| formula | space group | system | method | remark | result |
|---|---|---|---|---|---|
| Pb5Ge6C | P3m1 | on the lattice of Sn5Ge6C | LDA | - | theoretical band gap 0.00 eV |
| C1 Ga1 Rh3 | Pm-3m | - | r²SCAN | - | bulk modulus B 239 GPa |
| Hf2Nb7C6 | P1 | - | r²SCAN | - | ΔHf -0.77 eV per atom |
| Li2 Mg1 Pb1 S4 | I-42m | - | PBEsol+D3(BJ) | without LO-TO splitting | highest optical phonon frequency at Γ 444 1/cm |